formula; space group; method; result
Ge1 Ni1 Pd1; P-62m, hexagonal; DFT (r2SCAN); "N_3d(EF) of Ni in states/(eV·Ni atom) 0.28; N_4d(EF) of Pd in states/(eV·Pd atom) 0.14; N_4s(EF) of Ge in states/(eV·Ge atom) 0.042; N_4p(EF) of Ge in states/(eV·Ge atom) 0.25"
Au2 La8 Zn1; C2/m, monoclinic; DFT (r2SCAN); "N_5d(EF) of La in states/(eV·La atom) 1.01; N_4f(EF) of La in states/(eV·La atom) 0.13; N_5d(EF) of Au in states/(eV·Au atom) 0.075; N_3d(EF) of Zn in states/(eV·Zn atom) 0.018"
Bi1 Ti2 Zr1; Cmcm, orthorhombic; DFT (r2SCAN); "N_4d(EF) of Zr in states/(eV·Zr atom) 0.86; N_3d(EF) of Ti in states/(eV·Ti atom) 0.49; N_6s(EF) of Bi in states/(eV·Bi atom) 0.003; N_6p(EF) of Bi in states/(eV·Bi atom) 0.066"
Nb2VW2Mo4; C2/m; DFT (r2SCAN); "N_4d(EF) of Nb in states/(eV·Nb atom) 0.38; N_3d(EF) of V in states/(eV·V atom) 0.64; N_5d(EF) of W in states/(eV·W atom) 0.36; N_4d(EF) of Mo in states/(eV·Mo atom) 0.37"